Calculated properties

When In₂O₄Sn (Fd3̄m, cubic) is calculated with r2SCAN meta-GGA, the density is 6.60 g cm⁻³, the formation energy ΔE_cp relative to the most competing phases is 157 meV per atom and the cohesive energy per atom is 4.34 eV/atom.

When CrAlSi (Fdd2) is calculated with r2SCAN meta-GGA, the calculated bandgap is 0.00 eV.